Simulation summary

Calculations on SrAc2O4 (I-42d) with r2SCAN yield a modulus of elasticity in shear of 31 GPa and a Young's modulus E of 85 GPa.
With r2SCAN, we obtain for Li3Ag2Sc3In2O10 (P-3m1) a modulus of elasticity in shear of 42 GPa and a Young's modulus E of 113 GPa.
Calculations on ZnTiTeO6 (P312) with r2SCAN yield a modulus of elasticity in shear of 55 GPa and a Young's modulus E of 147 GPa.
With r2SCAN, we obtain for La2InGe2 (P4/mbm) a modulus of elasticity in shear of 35 GPa and a Young's modulus E of 88 GPa.